{"formula": "SiO2/Si(001)", "case": "Si atom (bonded to 5 O at 1.65 to 1.81 Å; 1.8 Å from the defect's centre; 3.6 Å into the amorphous SiO2 from the interface) at an O dangling bond (backed by one Si) (charge -1; 4.0 Å into the amorphous SiO2 from the interface) in a stack", "xc": "PBEsol ΔSCF on HSE06 geometries", "remark": "atoms' shifts narrowly missed their lab check; one small model of the interface; the frozen core made Si's shifts 12% too large in test molecules", "Si 2p core-level shift relative to the same atom in the defect-free structure [eV]": -1.02, "initial-state Si 2p binding energy shift relative to the same atom in the defect-free structure [eV]": -0.90, "contribution of final-state screening to the silicon 2p XPS shift compared with the same atom without the defect [eV]": -0.12}